Ag16Cu8OsO4(PO4)7 (space group P1) was studied in r²SCAN, where its density equals 6.36 g/cm³, its energy above competing phases equals 93 meV/atom and its cohesive energy equals 4.27 eV/atom.